crystal; space group; functional; mean distance between the copper site and the 2 closest atoms [angstrom]
LiCu7O4; C2/m; GGA-PBEsol; 1.832
CuSnO2; Cm, monoclinic; rev-vdW-DF2; 1.899